Bi15InNb16O64 (space group P1) was studied in r²SCAN, where its density equals 7.33 g/cm³, its energy above competing phases equals 14 meV/atom and its cohesive energy equals 5.65 eV/atom.

Within r²SCAN+rVV10, NaCo2Si3 (space group Cmcm) is found to have a density of 4.45 g/cm³, an energy above competing phases of 107 meV/atom, a cohesive energy of 4.53 eV/atom and a states at Fermi level of 0.42 per eV per atom.

Zr2Mo2C3 (space group R-3m) was studied in r²SCAN, where its shear modulus equals 122 GPa and its Young's modulus equals 314 GPa.

Within r²SCAN, a (130) slab of Hf4GaC2 (space group Cmcm) (remark: on (130), next to Hf) is found to have a barrier to splitting adsorbed H2O in r2SCAN of 0.22 eV and a transition-state energy for splitting H2O in r2SCAN of -0.814 eV.

CsLuMgTe3 (space group Cmcm) was studied in r²SCAN, where its density equals 5.28 g/cm³, its energy above competing phases equals -4 meV/atom and its cohesive energy equals 3.67 eV/atom.

SrGa4O7 (space group C2/c) was studied in HSE06, where its calculated least direct gap equals 4.36 eV and its calculated band gap with spin-orbit coupling equals 4.36 eV.

Within r²SCAN+rVV10, a (100) slab of calcium orthogermanate (space group Fd-3m) is found to have a semilocal electron affinity of 3.72 eV and a semilocal ionisation energy of 6.67 eV.

ordered CuGaTe1.5Se0.5 (space group C2) was studied in HSEsol, where its calculated least direct gap equals 1.34 eV, its calculated band gap with spin-orbit coupling equals 1.15 eV, its density equals 5.98 g/cm³ and its energy above competing phases equals 12 meV/atom.